Calculated properties

crystal & functional & remark & result \\
\hline
one CH4 molecule on free-standing graphene with a six-atom hole (one ring) whose 6 rim atoms are replaced by N & rev-vdW-DF2 on r2SCAN+rVV10 geometries & r2SCAN+rVV10 missed its lab check on the few such cases measured; one such state, which may not be the lowest & energy relative to the free gas (dissociated and chemisorbed) -0.74 eV \\
one He atom on free-standing monolayer 1H-MoS2 with one Mo vacancy & r2SCAN+rVV10 & r2SCAN+rVV10 missed its lab check on the few such cases measured & energy relative to the free gas (at the transition state for passing through) 1.43 eV; adsorption energy (in its physisorption well, negative if bound) -0.011 eV; energy relative to the free gas (in its well within the opening) 0.69 eV; barrier to pass through the sheet from its physisorption well 1.45 eV; barrier from its well within the opening to the highest point of its way through 0.74 eV \\
one H2 molecule on free-standing monolayer h-BN with a six-atom hole (one ring) whose 6 rim atoms each carry one H & rev-vdW-DF2 on r2SCAN+rVV10 geometries & r2SCAN+rVV10 missed its lab check on the few such cases measured; partly strain, at r2SCAN+rVV10's lattice constant & energy relative to the free gas (at the transition state for passing through) 0.62 eV; barrier to pass through the sheet from its physisorption well 0.67 eV \\